Computed values

LDA run on antifluorite magnesium methanide finished: longitudinal speed of sound in a polycrystal = 9.219 km/s, transverse speed of sound in a polycrystal = 5.858 km/s, elastic Debye temperature = 819.5 K